Computed values

Compound	Space group	Case	Theory	Remark	Result
breakdown of Ni(CO)$_2$ already adsorbed on nickel (111) into Ni(CO)* and CO*	-	-	harmonic transition-state theory on rev-vdW-DF2	this method missed its lab check on barriers	log10 k$_{fwd}$ (s⁻¹) at 200 °C 9.8; log10 k$_{fwd}$ (s⁻¹) at 300 °C 10.3; log10 k$_{fwd}$ (s⁻¹) at 400 °C 10.6; log10 of the reverse rate constant in s⁻¹ at 300 °C, per site at unit coverages 11.2
Al(N(CH3)2)2Cp adsorbed on Al-terminated RuAl(100)	-	-	r²SCAN+rVV10//rev-vdW-DF2	the same calculation in rev-vdW-DF2 missed its lab check on binding energies	free energy of adsorption with harmonic vibrational contributions at 200 °C and 10 Pa -1.43 eV; free energy of adsorption with harmonic vibrational contributions at 300 °C and 10 Pa -1.07 eV; free energy of adsorption with harmonic vibrational contributions at 400 °C and 10 Pa -0.71 eV
water-induced Ga–O bond scission in aqueous GaF$_2$(H$_2$O)-OGa(OH)$_2$(H$_2$O) (a molecular model of Ga$_2$O$_3$)	-	3 further explicit waters, in pure water, hydrolysis	ωB97M-V/SMD//B3LYP-D4	this method missed its lab check; the metal has fewer neighbors than in many solids, so may react far more easily than its film; the metal may hold too few waters; ωB97M-V's barriers on metals are below measured ones; forms with a further bridge, which can be much lower, were left out	activation free energy at 25 °C (largest rise from the reactants or any earlier minimum) 41.5 kJ mol⁻¹; common logarithm of the transition-state theory (TST) rate per bond per second in pure water at 25 °C 5.5
scission of surface-bound Al(CH$_3$)$_2$ into surface-bound Al(CH$_3$) and CH$_3$ on the Al/Ni termination of NiAl(110)	-	-	r²SCAN+rVV10//rev-vdW-DF2	this method puts whole depositions too far uphill	energy of reaction with all species adsorbed separately 0.08 eV
L12 ScIr3	Pm-3m	-	r²SCAN + Boltzmann transport with electron-phonon scattering	this method missed its lab check on Hall coefficients for a constant mean free path	low-field ordinary Hall constant at 295 K (positive if hole-like) 1.46 ×10⁻¹⁰ m³/C; phonon-limited μ$_H$(295 K) 6.8 cm²/(V s)
reduced-density amorphous InGaZnO$_4$ (ρ = 5.24 g cm⁻³)	-	O atom (bonded to 2 Ga; 2.90 Å from the defect) at an O vacancy (charge 0; the missing O was bonded to 1 In, 1 Ga and 1 Zn; nearest metals Ga at 1.5 Å, Zn at 1.7 Å, In at 2.3 Å, Zn at 3.0 Å and Zn at 3.2 Å)	HSE06 on r²SCAN geometries	such values missed their lab check; a learned potential made the glass; the structure isn't a minimum in HSE06	¹⁷O QCC (C_Q) 4.85 MHz
HfO$_2$ + 3.12 at.% Mg (cation basis), orthorhombic Pbca, antipolar, with 1.56% of O sites empty to balance the dopant charge	-	clamped to the polar phase's (001) plane at -3% biaxial strain, in its own lowest orientation, one quasi-random Hf31MgO63 cell	PBEsol	not checked against measurements	shortest pseudocubic lattice parameter 4.865 Å; b$_{pc}$ (a$_{pc}$ ≤ b$_{pc}$ ≤ c$_{pc}$) 5.064 Å; long-axis lattice parameter of the pseudocubic cell 5.260 Å
the reaction cyclo[C(O)CH2CHCHCHCHCHCH]* + O* → cyclo[C(O)CHCHCHCHCHCHCH]* + OH* on Cu(111)	-	-	r²SCAN+rVV10//rev-vdW-DF2	not checked against measurements	energy of reaction with all species adsorbed separately -0.51 eV